| Crystal | Space group | Case | Functional | Remark | As 3d XPS chemical shift relative to the defect-free host [eV] | Initial-state term of ΔE$_B$(As 3d) (defective minus perfect crystal) [eV] | Screening contribution to the As 3d binding-energy shift with respect to the pristine crystal [eV] |
|---|---|---|---|---|---|---|---|
| zinc-blende AsGa | F-43m | Be–O complex ($\mathrm{Be_{Ga}}$–$\mathrm{O_{As}}$), charge 0, atom: As with 1 Be at 2.21 Å and 3 Ga at 2.45 to 2.46 Å, 2.2 Å from the defect | r2SCAN ΔSCF | such values missed their lab check; one k-point can split like atoms by about 0.3 eV | -0.17 | -0.24 | 0.07 |